[DFT-PBE] Zn₂Ge₂AsP₃ (space group C2): average volume per atom = 21.2 A^3/atom
[SevenNet-0 (machine-learned potential)] MgCuZn2O4 (space group Pm): average volume per atom = 12.3 A^3/atom
[DFT (LDA)] PdCu₃As₂ (palladium copper arsenide) (space group P-4m2): average volume per atom = 14.0 A^3/atom
[PET-MAD-S 1.6 (machine-learned potential)] TiTaVMoSi₈ (space group Pmm2): average volume per atom = 13.8 A^3/atom
[PET-OMAD-S (machine-learned potential)] In₄Ga₂Al₃Sb₃As₆ (space group Cm): average volume per atom = 27.1 A^3/atom
[PET-OMat-S (machine-learned potential)] Ni₂SiGe (space group Pmc2₁): average volume per atom = 12.9 A^3/atom
[PET-OMat-S (machine-learned potential)] VNbO4 (space group Cmmm): average volume per atom = 11.6 A^3/atom
[DFT-r2SCAN] Hf₃As₂S₃ (space group P-62m): average volume per atom = 20.5 A^3/atom